crystal	system	method	remark	frequency below which phonons carry 50% of the heat [THz]	phonon MFP at 50% thermal conductivity accumulation [nm]
beta-SiC	As$_{i}$, charge +5, no free-carrier scattering, 1e20 defects/cm³, 300 K, relaxation-time approximation	HSE06 (partly with r²SCAN force constants) + T-matrix and Boltzmann transport	the same calculation in r2SCAN missed its lab check on dopants that give free carriers; the defect's scattering is probably a little low; may not be converged in the phonon mesh	1.9	3000